Simulation summary

shorted FeCAP made of (001)-oriented Pca21 Hf0.5Zr0.5O2 and W(110) electrodes, 8 cation planes thick, ordered alloy, bcc W strained to fit the film, abrupt single-domain model, polarization counted from cubic fluorite, with 1 O added for each outermost cation at its top interface, polarized toward the top interface by r²SCAN+rVV10 (remark: not checked against measurements) => change in the top electron barrier on going from the stoichiometric to the off-stoichiometric interface -0.49 eV
shorted FeCAP made of (001)-oriented Pca21 Hf0.5Zr0.5O2 and Mo(110) electrodes, abrupt single-domain model, ordered alloy of 8 cation layers, bcc Mo coherently strained to the film, cubic fluorite as the polarization reference, full Al substitution of the terminal cations and 1/2 O vacancies per terminal cation at the top interface, polarized upward by PBEsol on r²SCAN+rVV10 geometries (remark: not checked against measurements) => change in the top electron barrier on going from the stoichiometric to the off-stoichiometric interface -0.40 eV
shorted FeCAP made of (111)-oriented Pca21 Hf0.5Zr0.5O2 and Ru(0001) electrodes, 6 cation layers, ordered alloy, hcp Ru strained to match the film, abrupt interfaces, single domain, P referenced to cubic fluorite, 1/2 extra N per outermost cation at the top interface, P pointing toward that interface by r²SCAN+rVV10 (remark: not checked against measurements) => change in the top electron barrier on going from the stoichiometric to the off-stoichiometric interface 0.14 eV
a shorted capacitor of wurtzite Al0.67Sc0.33N (0001) between Al(111) electrodes, 8 cation planes thick, ordered alloy with zigzag chains of the rarer cation, fcc Al strained to fit the film, abrupt single-domain model, with 1/3 N added for each outermost cation at its top interface, polarized away from the top interface by RPBE on r²SCAN+rVV10 geometries (remark: not checked against measurements; an electrode reconstructed; an electrode reconstructed in the reference capacitor) => change in the top electron barrier on going from the stoichiometric to the off-stoichiometric interface -0.12 eV